Calculated properties

rhombohedral MnO2 in R-3m, No. 166 by r2SCAN+U+rVV10 -> E_hull 91 meV/atom, crystallographic density Dx 4.18 g/cm3 [expt.: MnO2 (phase not stated): density 5.03 g/cm³ (298 K)]
tetragonal LaBi2Cu2O4Se2 in I4/mmm, No. 139 by r2SCAN+rVV10 -> modulus of rigidity 37.1 GPa, Young's modulus (Y) 94.9 GPa, Poisson's ratio ν 0.28, crystallographic density Dx 7.86 g/cm3, bulk modulus (K) 67.5 GPa, universal anisotropy factor AU 0.53
orthorhombic Ca3Ni2Si7 in Cmmm, No. 65 by r2SCAN -> L* 76, CIELAB a* 6, CIELAB yellow-blue coordinate b* -1, CIE 1976 a,b chroma 6
Hf2CoIr in Fm-3m by r2SCAN -> ΔHf -0.74 eV/atom
trigonal Cs2PtTeO6 in P-3m1, No. 164 by r2SCAN shifted to the HSE06 gap -> E_onset (direct absorption, α = 1/μm) 4.82 eV, calculated excess of the optical onset over the energy gap 0.24 eV, E_onset (direct absorption, α = 10/μm) 4.86 eV, 589 nm absorption coefficient due to k-conserving transitions 0.00 per μm, photovoltaic efficiency limit of a 0.5 μm film from direct optical transitions 0.0 %
Pd5TlTe in P4/mmm by r2SCAN -> minimum Pd–Te interatomic distance 2.67 Å, nearest-neighbour spacing d(Pd–Pd) 2.87 Å, minimum Pd–Tl interatomic distance 2.87 Å
rhombohedral Sr4BiO6 in R-3c, No. 167 by r2SCAN -> Pugh ratio (K/G) 2.16, compressional wave velocity 4.71 km/s, transverse sound velocity 2.52 km/s, Debye velocity 2.82 km/s, Debye characteristic temperature 329 K, amorphous limit of the lattice thermal conductivity 0.84 W/(m·K)
tetragonal La2MgAg in P4/mmm, No. 123 by r2SCAN -> mean Bader basin volume V_Bader of La 29.2 Å³, mean Bader basin volume V_Bader of Mg 25.6 Å³, mean Bader basin volume V_Bader of Ag 34.0 Å³
C26H38N4NiO4 in P-1 by r2SCAN+rVV10 -> electron effective mass m* 8.80 m₀
tetragonal BaAgZnBi2 in I-4m2, No. 119 by r2SCAN+rVV10 -> principal component of the electric field gradient at the zinc site 0.34 ×10²¹ V/m², electric field gradient asymmetry η at the zinc nucleus 0.00, Zn quadrupolar coupling magnitude 1.01 MHz, max. NQR freq. (Zn) 0.303 MHz, principal component of the electric field gradient at the bismuth site 33.7 ×10²¹ V/m², electric field gradient asymmetry η at the bismuth nucleus 0.60
monoclinic C6H4KNO3 in P2_1/c, No. 14 by r2SCAN+rVV10 -> 2p orbital population per N atom (occupied states) 1.9, nitrogen 2p band centre (filled states only, valence band top at zero) -8.14 eV, 1s orbital population per H atom (occupied states) 0.7, hydrogen 1s band centre (filled states only, valence band top at zero) -5.85 eV
tetragonal YNi3Si3 in I4/mmm, No. 139 by r2SCAN -> real part of the dielectric constant at a wavelength of 633 nm 1.5, ε2 at 633 nm 13
β-BaAlF5 by HSE06 -> calculated energy band gap 9.67 eV
YNbSi in I4/mmm by r2SCAN -> unscreened free-carrier plasma energy ħω_p 3.57 eV, smallest principal Drude plasma energy ħω_p 2.19 eV, position of the lowest plasmon resonance 16.25 eV, opaque-surface solar absorptance α_sol 45 %, visible light transmittance of a 10 nm film 25 %, width of the hyperbolic frequency range 0.00 eV
monoclinic Cs2MgU2Te6 in C2/m, No. 12 by r2SCAN+rVV10 -> density of states at the Fermi level 0.16 per eV per atom
triclinic AgBiFe2O6(O2) in P1, No. 1 by r2SCAN+U -> ΔHf -0.89 eV/atom
trigonal Pb2EuS3 in P-3m1, No. 164 by r2SCAN+rVV10 -> absolute value of the spin moment μS at the Eu site (SOC included) 6.72 μB, net spin magnetisation including spin-orbit coupling 6.91 μB per formula unit
orthorhombic CaPt2AuO6 in Cmmm, No. 65 by r2SCAN -> density of states at the Fermi level 0.23 per eV per atom
orthorhombic Y4CoTe in Pnma, No. 62 by r2SCAN -> absolute value of the spin moment μS at the Co site (SOC included) 1.30 μB
Y3Ni6Ge2 in Im-3m by r2SCAN -> volume-specific absorption cross-section σ_abs/V of a small sphere in H₂O (400–700 nm) 18 μm²/μm³, volume-specific absorption cross-section σ_abs/V of a small sphere in H₂O (700–1350 nm) 3.4 μm²/μm³
tetragonal Ca2PtCu3Ga4 in P-4m2, No. 115 by r2SCAN -> 4p orbital population per Ga atom (occupied states) 2.6, occupied Ga 4p band centre relative to EF -2.86 eV
tetragonal ZrMnIr2 in P4/mmm, No. 123 by r2SCAN -> interband ε2 at 0.5 eV 25, interband ε2 at 0.75 eV 24, interband ε2 at 1 eV 25, interband ε2 at 1.25 eV 23, interband ε2 at 1.5 eV 22, interband ε2 at 2 eV 25
orthorhombic Pt2GaSn in Pnma, No. 62, 119Sn nuclear gamma resonance (NGR) spectrum by r2SCAN -> Sn isomer shift δ (vs. CaSnO3 or SnO2) 1.76 mm/s, QS(Sn) -0.59 mm/s, principal component of the electric field gradient at the tin site 7.12 ×10²¹ V/m², electric field gradient asymmetry η at the tin nucleus 0.19
tetragonal MoPd6Au in P4/mmm, No. 123 by r2SCAN -> net magnetization 0.00 Bohr magnetons per atom